Simulation summary

With PBEsol, we obtain for monoclinic Ag2Au4Cd3 (space group #12) a DOS within ~0.2 eV of E_F of 0.331 states/eV per atom.
With PBEsol, we obtain for orthorhombic Cr5Ni (space group #65) (remark: doubtful) an atomic volume of 11.2 A^3/atom.
With PBEsol, we obtain for tetragonal Cu8Sn (space group #139) a B_0 of 150 GPa.
With MACE-MPA-0 (machine-learned potential), we obtain for monoclinic HZO (space group #6) a modulus of rigidity (Hill average) of 85.94 GPa, a VRH-averaged elastic modulus E of 228.4 GPa, a VRH Poisson's ratio of 0.329, a speed of sound (longitudinal, polycrystalline) of 6.495 km s⁻¹, a polycrystalline shear wave velocity of 3.279 km s⁻¹ and a Debye temperature from elastic wave velocities of 484.1 K.